First-principles data

At the PBEsol level, TiGeO4 (Cmmm) (at 7.5 GPa) shows a lattice constant a of 6.323 Å, a lattice constant b of 6.351 Å, a lattice constant c of 2.876 Å, a density of 5.305 g/cm³, a mean distance to the nearest neighbour of 1.893 Å and a shortest distance from O to its first shell of neighbours of 1.885 Å.